DFT results

| Formula | Case | Theory | Remark | Result |
|---|---|---|---|---|
| amorphous oxide of In and Ga in the atomic ratio 1:5 | Ga atom (bonded to 5 O; 2.32 Å from the defect) at an O vacancy holding one H (charge +1; as H on metal; the missing O was bonded to 4 Ga; nearest metals Ga at 1.9 Å, Ga at 2.2 Å, Ga at 2.3 Å, Ga at 2.5 Å and Ga at 3.3 Å) | r2SCAN | such values missed their lab check; a learned potential made the glass | quadrupole coupling C_Q of ⁷¹Ga -16.2 MHz; field-gradient asymmetry η 0.17 |
| amorphous oxide of Ga and Zn in the atomic ratio 5:1 | Ga atom (neighbours O at 1.87, 1.88, 1.89 and 2.09 Å; H at 1.63 Å; nearest metal Ga at 2.65 Å; 1.63 Å from the defect) at an O vacancy holding one H (charge -1; as H on metal; the missing O was bonded to 2 Ga and 2 Zn; nearest metals Zn at 1.6 Å, Ga at 1.8 Å, Ga at 2.1 Å, Zn at 2.2 Å and Ga at 3.2 Å) | HSE06 on r²SCAN geometries | such values missed their lab check; a learned potential made the glass; metals trap two of the electrons | quadrupole coupling C_Q of ⁷¹Ga -12.2 MHz; field-gradient asymmetry η 0.56 |
| amorphous oxide of In and Ga in the atomic ratio 1:1 | Ga atom (bonded to 4 O; to 5 O without the defect; 2.86 Å from the defect) at interstitial H (charge -1; as H on metal; nearest metals Ga at 1.5 Å, Ga at 2.6 Å, Ga at 2.9 Å, In at 2.9 Å and Ga at 3.0 Å) | r2SCAN | such values missed their lab check; a learned potential made the glass; usually not the lowest form at this charge; includes a lasting rearrangement of the glass | quadrupole coupling C_Q of ⁷¹Ga 14.3 MHz; field-gradient asymmetry η 0.79 |
| amorphous oxide of Ga and Zn in the atomic ratio 2:1 | Ga atom (bonded to 4 O at 1.81 to 1.86 Å), pristine, quenched model 6 | LAK on r²SCAN geometries | such values missed their lab check; a learned potential made the glass | quadrupole coupling C_Q of ⁷¹Ga 18.5 MHz |
| amorphous oxide of In and Ga in the atomic ratio 1:2 | Ga atom (bonded to 4 O and 1 H; to 4 O without the defect; 1.79 Å from the defect) at an O vacancy holding one H (charge +1; as H on metal; the missing O was bonded to 1 In and 3 Ga; nearest metals Ga at 1.9 Å, Ga at 1.9 Å, Ga at 2.4 Å, In at 2.7 Å and Ga at 3.2 Å) | HSE06 on r²SCAN geometries | such values missed their lab check; a learned potential made the glass | quadrupole coupling C_Q of ⁷¹Ga 13.5 MHz |
| amorphous In-Ga-Zn oxide (In:Ga:Zn = 1:4:1) | Ga atom (bonded to 5 O at 1.88 to 2.16 Å), defect-free, quenched sample 5 | LAK on r²SCAN geometries | such values missed their lab check; a learned potential made the glass | quadrupole coupling C_Q of ⁷¹Ga -16.6 MHz |
| amorphous Ga2O3 | Ga atom (bonded to 5 O; 3.65 Å from the defect) at an O vacancy holding one H (charge +1; as H on metal; the missing O was bonded to 3 Ga; nearest metals Ga at 1.7 Å, Ga at 1.9 Å, Ga at 2.8 Å, Ga at 2.9 Å and Ga at 3.2 Å) | r2SCAN | such values missed their lab check; a learned potential made the glass | quadrupole coupling C_Q of ⁷¹Ga -13.8 MHz; field-gradient asymmetry η 0.61 |
| amorphous mixed oxide of indium, gallium and zinc in the atomic proportions 1:2:1 | Ga atom (bonded to 5 O at 1.84 to 2.14 Å), pristine, quenched model 7 | LAK on r²SCAN geometries | such values missed their lab check; a learned potential made the glass | quadrupole coupling C_Q of ⁷¹Ga 14.9 MHz |
| amorphous mixed oxide of indium, gallium and zinc in the atomic proportions 2:3:1 | Ga atom (bonded to 5 O at 1.85 to 2.12 Å), pristine, quenched model 8 | r²SCAN with semicore states | such values missed their lab check; a learned potential made the glass | quadrupole coupling C_Q of ⁷¹Ga -16.5 MHz |
| amorphous In-Ga-Zn oxide (In:Ga:Zn = 3:2:1) | Ga atom (bonded to 4 O at 1.82 to 1.87 Å) (the lower in coupling of 2 such), defect-free, quenched sample 6 | r²SCAN with semicore states | such values missed their lab check; a learned potential made the glass; the sign means little, as η is near 1 | quadrupole coupling C_Q of ⁷¹Ga 11.2 MHz |
| amorphous mixed oxide of indium, gallium and zinc in the atomic proportions 1:3:6 | Ga atom (with a share of the trapped electrons; neighbours O at 1.86, 1.88 and 1.90 Å; nearest metal Zn at 2.45 Å; 1.64 Å from the defect) at an O vacancy (charge 0; the missing O was bonded to 1 Ga and 3 Zn; nearest metals Zn at 1.5 Å, Ga at 1.6 Å, Zn at 2.0 Å, Zn at 2.7 Å and Zn at 3.5 Å) | r2SCAN | such values missed their lab check; a learned potential made the glass | quadrupole coupling C_Q of ⁷¹Ga 15.0 MHz; field-gradient asymmetry η 0.36 |
| amorphous oxide of Ga and Zn in the atomic ratio 1:2 | Ga atom (bonded to 4 O; 3.25 Å from the defect) at an O vacancy holding one H (charge +1; as H on metal; the missing O was bonded to 2 Ga and 1 Zn; nearest metals Zn at 1.9 Å, Ga at 2.0 Å, Ga at 2.4 Å, Zn at 3.2 Å and Ga at 3.3 Å) | LAK on r²SCAN geometries | such values missed their lab check; a learned potential made the glass | quadrupole coupling C_Q of ⁷¹Ga -5.5 MHz |
| amorphous mixed oxide of indium, gallium and zinc in the atomic proportions 2:1:2 | Ga atom (bonded to 4 O; 3.43 Å from the defect) at an O vacancy with one H 2.2 Å away (charge -1; as H on metal; the missing O was bonded to 2 In and 1 Zn; the metals nearest to the vacant site are Zn at 1.7 Å, In at 2.0 Å, In at 2.4 Å, Zn at 2.9 Å and Ga at 3.5 Å) | HSE06 on r²SCAN geometries | such values missed their lab check; a learned potential made the glass; metals trap two of the electrons, and in HSE06 such forms are almost never as stable as charge +1 | quadrupole coupling C_Q of ⁷¹Ga 15.5 MHz |